First-principles data

TASK run on H_i near the o-Hf₀.₅Zr₀.₅O₂(100)/a-SiO₂ interface, 6.2 Å deep on the o-Hf₀.₅Zr₀.₅O₂ side of interface 2, +1 charge state bonded to 1 O, -1 charge state bonded to 1×Hf + 1×Zr (remark: one site in one model; shallow levels aren't counted; its depth differs with its charge) finished: equilibrium defect charge state for E_F at the orthorhombic Hf₀.₅Zr₀.₅O₂ VBM = 1 e, stable charge q for E_F at the CBM of orthorhombic Hf₀.₅Zr₀.₅O₂ = -1 e